compound; case; functional; remark; result
gas-phase dissociative ionization e⁻ + CoCp(CO)(OH2) → Co(CO)(OH2) + Cp⁺ + 2 e⁻; -; ωB97M-V//ωB97X-D3(BJ); "not checked against measurements; a ground state's spin is unsure"; thermochemical threshold at 0 K 11.38 eV
α-Al2O3; nickel at an interstitial site, charge +2, spin 1, about S6 symmetry, nucleus: Al with 6 O at 1.83 to 2.03 Å, 3.69 Å from the atom with the most spin, mean of 6 alike; PBEsol on HSE06 geometries; the isotropic part lacks core polarization; "²⁷Al isotropic hyperfine coupling constant 2.68 MHz; axial part b of the aluminum-27 hyperfine interaction (A∥ = A_iso + 2b) 0.61 MHz"
Nb_Co defect 0.9 Å beneath the Co/Si-terminated (100) surface of CoSi; -; RPBE on rescaled rev-vdW-DF2 geometries; "the same calculation in rev-vdW-DF2 missed its lab check on pure metals; the clean slab may be magnetic"; E_f(Nb_Co) vs. solid Nb and FM bulk Co 0.80 eV
amorphous oxide of In and Ga in the atomic ratio 3:1; "In atom (bonded to 5 O; to 4 O without the defect; 3.77 Å from the defect) at an O vacancy (charge +2; the missing O was bonded to 2 In and 2 Ga; nearest metals Ga at 2.3 Å, In at 2.3 Å, Ga at 2.4 Å, In at 2.6 Å and Ga at 3.4 Å)"; r2SCAN; "such values missed their lab check, which had only other elements; a learned potential made the glass; includes a lasting rearrangement of the glass"; "C_Q(¹¹⁵In) -169 MHz; EFG tensor asymmetry 0.29"
amorphous indium gallium zinc oxide with an atomic ratio of In:Ga:Zn = 2:3:1; O atom (neighbours Ga at 1.83 Å (which has 4 O), Ga at 1.88 Å (4 O), In at 2.12 Å (5 O)), undefected host, quenched structure no. 7, broadening width 1 eV, energies corrected to reproduce the experimental peak in ZnO; r2SCAN with a full core hole; "not checked against measurements; a learned potential made the glass"; "σ_peak (O K-edge absorption, 1st of 2 peaks) 1.10 Mb; X-ray absorption cross-section σ at the 2nd of 2 O K-edge peaks 1.43 Mb"
hydroxylated m-ZrO2(001) with 7.5 bridging OH/nm²; "band of the bend of OH bonded to two Zr (the 3rd highest in wavenumber of 3 such; 3 modes per cell) at the reacting site before the step O-H* + MoO2Cl2 → O-MoO2Cl* + HCl, slab model with a cell area of 1.1 nm²"; PBEsol; "such values missed their lab check in r2SCAN+rVV10; less sure, as it couples to atoms that were held"; intensity-weighted ⟨ν̃_harm⟩ 608 cm⁻¹
scission of the germanium–oxygen bond in Ge(OH)3-OSiH3 (a molecular model for the oxide of SiGe) by H3PO4 in water; 2 added explicit waters, c(etchant) = 1 mol/L, along the associative path; ωB97M-V/SMD//B3LYP-D4; "this method missed its lab check; in ωB97M-V/SMD it lies below a neighboring minimum, so is no barrier from that side"; Gibbs free energy of the second transition state (H transfer) relative to the separated reactants at 25 °C 32.7 kJ/mol
amorphous SiO2 capacitor with TiN(001) electrodes and 1.7 excess O atoms per nm²; "Ti atom (bonded to 5 N at 2.01 to 2.16 Å and 1 F at 2.21 Å; bonded to the added F; in the electrode's outer plane) at F on O's site (2.0 Å into the amorphous SiO2 from the electrode's outer plane) in a stack"; PBEsol ΔSCF on r2SCAN geometries; "atoms' shifts narrowly missed their lab check; one small model of the interface"; "Ti 2p core-level shift (CLS) referenced to the same atom in the defect-free cell 0.21 eV; Ti 2p core-level shift in the initial-state approximation, with respect to the same atom in the absence of the defect 0.27 eV; screening part of the defect-induced Ti 2p core-level shift (same atom, with vs. without the defect) -0.06 eV"
diamond (C); vacancy-oxygen pair (V_C–O_C), M_tot = 0 μ_B at q = +2, M_tot = 1 μ_B at q = +1; DD-r2SCAN + one-dimensional multiphonon theory with HSE06 coupling; "may be a broken-symmetry spin state; such values missed their lab check badly, and real capture can be far faster"; direct multiphonon hole capture cross-section at 300 K, charge state +1 4.2e-19 cm²
the reaction (Cp)* → CHCHCHCHCH* on Rh(100); -; rev-vdW-DF2; not checked against measurements; ΔE_rxn (species adsorbed separately) 0.54 eV
bare Mo(110); band of the antisymmetric C-H stretch of CH3 bonded to Si (2 modes per cell) at the reacting site after the step SiMe3(NMe2) → SiMe3* + NMe2*, 1.1 nm² cell; rev-vdW-DF2; "such values missed their lab check in r2SCAN+rVV10; the product may have lower forms"; intensity-weighted ⟨ν̃_harm⟩ 2998 cm⁻¹
zircon-type HfSiO4; silicon-site erbium; r2SCAN with HSE06 band edges + a polaron self-interaction correction; "such peaks were too low in GaN; this method missed its lab check on levels"; PL band maximum ħω_max for radiative capture of a CBM electron in charge state 0 3.65 eV